* LiMn5N6 (C2/m): r2SCAN net moment 0.00 μB per atom
* Ti2Ta14WSi4B18 (Cmmm): r2SCAN net moment 0.00 μB per atom